1. ZrVMoN3 (I4mm): DFT (PBEsol) formation energy -1.09 eV per atom
2. chalcopyrite copper aluminum selenide (I-42d), -1.5% biaxial strain in the (100) plane: HSE06 hybrid DFT theoretical band gap 2.35 eV [measured: unstrained CuAlSe2 (I-42d): band gap = 2.67 eV (direct)]
3. TaMoAsSb (Imm2): LAK density of states within about 0.2 eV of the Fermi level 0.364 states/eV per atom, mean Fermi velocity 4.369 10⁵ m/s
4. Li4CoN2 (Immm): HSE06 hybrid DFT elastic Debye temperature 512.9 K
5. CoNiAl2 (Pmma): DFT (PBEsol) density of states within about 0.2 eV of the Fermi level 0.577 states/eV per atom
6. Zr2CoGe (P21/m), -1% biaxial strain in the (010) plane: r2SCAN meta-GGA density of states within about 0.2 eV of the Fermi level 0.906 states/eV per atom, energy relative to the unstrained cell 2.072 meV/atom, mean in-plane stress, positive in tension -1.826 GPa
7. Y2BiTe (Imma): r2SCAN meta-GGA density 7.013 g/cm³, mean distance to the nearest neighbour 3.115 Å, lattice constant a 8.837 Å, lattice constant b 12.49 Å, lattice constant c 8.825 Å
8. digallium trisulfide (R-3m), at 6 GPa: r2SCAN+D3(BJ) change in volume -9.520 %
9. CaSiCl6 (Fm-3m): PET-MAD-S 1.6 (machine-learned potential) volume 30.2 Å³ per atom
10. pentavanadium octasulfide (C2/m): r2SCAN meta-GGA shortest distance from S to its first shell of neighbours 2.289 Å, longest distance from S to its first shell of neighbours 2.491 Å
11. FrKNaP (P-3m1): HSE06 hybrid DFT bulk modulus 6 GPa
12. C2N2O3 (Pnma): r2SCAN+D3(BJ) theoretical band gap 2.96 eV